{"formula": "AlIr2Mn2Ti2Ge", "sg": "P-4m2, #115", "case": "point defect V_Ti^0 (site 2 of 2), cell size N_atoms = 32", "xc": "PBEsol+DMFT", "largest long-lived d-shell local moment in the paramagnetic state [μB]": 3.290, "max. d-shell μ_inst [μB]": 3.485}
{"formula": "PbK4F6", "sg": "R-3c, #167", "case": "point defect V_Pb^0, 44-atom supercell, elemental reference states", "xc": "r²SCAN", "E_form [eV]": 3.78}
{"formula": "Nb7BaO9", "sg": "P4/mmm, #123", "case": "vanadium on the niobium site (site 3 of 3), on 1 of 14 sublattice sites", "xc": "PET-MAD-S 1.6 (machine-learned potential)", "ΔE_sub [eV]": 0.27}
{"formula": "SnPbS2", "sg": "P2_1/c, #14", "case": "2D sheet, 3L", "xc": "BEEF-vdW", "VBM depth below vacuum [eV]": 4.63}
{"formula": "Al2Pt3Ca", "sg": "P6/mmm, #191", "case": "point defect V_Pt^0, cell size N_atoms = 36", "xc": "HSE", "N(E) within ~0.4 eV of EF [states/eV per atom]": 0.241}
{"formula": "Al3CuRu2", "sg": "P4/mmm, #123", "case": "(1 0 1) face, 11.4 Å thin film", "xc": "r²SCAN", "surface formation energy [J/m^2]": 2.63}
{"formula": "Ga2Nb2Hf", "sg": "P4/mbm, #127", "xc": "GGA-PBEsol", "N(E) within ~0.2 eV of EF [states/eV per atom]": 0.632, "Hill shear modulus [GPa]": 106.3, "Young's modulus E in the Hill approximation [GPa]": 262.1, "elastic constant C11 [GPa]": 304.9, "elastic constant C12 [GPa]": 79.82, "elastic constant C13 [GPa]": 110.7}
{"formula": "PbSnSi4Ge6", "sg": "C2, #5", "xc": "HSE", "remark": "doubtful: it includes the strain energy of another functional's geometry", "mixing energy relative to SnSi2Ge3 and PbSi2Ge3 in the C2221 structure [meV atom⁻¹]": 0.781}